Computed values

Measurements on Al0.5In0.5N (alloy, wurtzite, P63mc) find an optical gap of 2.56 eV (film, sputtered on sapphire, degenerate n-type 10^20-10^21 cm-3, Burstein-Moss shifted). According to PBEsol+D3, a (11-20) slab of InAlN2 in P3m1 (10.0 Å film) has a calculated E_gap of 1.03 eV. According to HSE06@PBE, a (010) slab of LiBeBO3 in P-1 (4.0 Å film) has a calculated E_gap of 5.97 eV. According to GW (G₀W₀@PBE), Li2ClF in P4/mmm has a calculated E_gap of 9.74 eV. At the PBE level, La4N3H3 in P2/m shows a calculated E_gap of 1.17 eV. According to HSE06, a (11-20) slab of ZnHgSeTe in R3m (4.3 Å film) has a calculated E_gap of 2.59 eV. According to PBEsol+D3(BJ), a 2D sheet of LiNH2O3 in P2_1/c (1 layer) has a calculated E_gap of 2.50 eV. At the PBE+D3(BJ) level, a (100) slab of CsKH2F4 in I422 (8.9 Å film) (remark: doubtful: the cells may differ in a second way, such as a distortion that only some of them made, so their differences needn't come from the stated change) shows a calculated E_gap of 6.37 eV. According to r2SCAN, a (110) slab of GaNbO4 in C2/m (7.2 Å film) has a calculated E_gap of 4.03 eV. According to PBEsol, the (110) surface of chalcopyrite MgSnAs2 in I-42d (8.6 Å film) has a calculated E_gap of 0.81 eV. At the r2SCAN level, a (001) slab of Ti2Cu in I4/mmm (10.6 Å film) shows a calculated E_gap of 0.00 eV. At the HSE06 level, Cd4SSeTe2 in R3m shows a calculated E_gap of 0.91 eV. At the PW91 level, a (100) slab of HgGeSe2 in Pmn2_1 (5.9 Å film) (remark: doubtful) shows a calculated E_gap of 0.00 eV.